Calculated properties

## RhPd3Pt4 in I4/mmm
PBE results
mass per unit volume: 16.36 g/cc
cohesive energy: 4.89 eV per atom
DOS(EF): 2.04 per eV per atom

## V2MoSi6 in C222
r²SCAN results
shear modulus of elasticity: 166 GPa
Young's modulus: 390 GPa